At the r2SCAN (on a learned potential's structures, which DFT didn't relax again where its forces were small, with any size correction from that potential's own relaxations) level, vacancy-ordered double perovskite cesium hexabromostannate [Fm-3m, cubic] (ion: Br, by: vacancy, directions: 1) shows a migration barrier for Br by vacancies of 1.11 eV.